Computed values

Calculations on 7 H/nm² at the interface of two hcp Ru(0001) crystals (written bottom/top, parallel close-packed rows) with r²SCAN (remark: an idealized interface) yield a mean Bader charge of the interlayer's H atoms of -0.23 e and a shortest H-Ru distance of 1.92 Å.
Calculations on the contact between two (001) faces of C54-phase TiSi2 with 6.8 interfacial hydrogen atoms per square nanometer (layers listed bottom to top, close-packed rows aligned, a < b < c setting) with r²SCAN (remark: an idealized interface) yield a mean Bader charge of the interlayer's H atoms of -0.63 e, a shortest H-Si distance of 1.83 Å and a shortest H-Ti distance of 1.84 Å.
With r²SCAN, we obtain for the body-centred cubic Mo(110) / H / body-centred cubic Mo(110) stack with H at 3.6 × 10¹⁴ cm⁻² (written bottom/top, parallel close-packed rows) (remark: an idealized interface) a mean Bader charge of the interlayer's H atoms of -0.56 e and a shortest H-Mo distance of 1.84 Å.
Calculations on the interface between two L1_2-Al3Sc(111) slabs with 8.1 interfacial H atoms per nm² (stack given from the bottom upwards, close-packed rows parallel, two leads in alignment) with r²SCAN (remark: an idealized interface; a lower structure may exist) yield a mean Bader charge of the interlayer's H atoms of -0.98 e, a shortest H-Al distance of 1.80 Å and a shortest H-Sc distance of 1.86 Å.